DFT results

Calculations on Si on Hf's site next to Sr on Hf's site in monoclinic HfO2 (space group P21/c) (charge -1, spin 1/2, about C1 symmetry, nucleus: Hf with 7 O at 1.99 to 2.27 Å, 2.16 Å from the atom with the most spin) with DD-PBE0 on HSE06 geometries (remark: this charge is never the stable one; the isotropic part lacks core polarization) yield an A_iso(¹⁷⁷Hf) of -18.8 MHz and a dipolar ¹⁷⁷Hf hyperfine coupling constant T (A∥ = a_iso + 2T) of -0.75 MHz.